According to mTASK, tetragonal Ge4SSe2Te (P4mm, #99) (remark: doubtful: the gap is so narrow that the bands may be inverted) has a conduction-band effective mass of 0.15 m_0.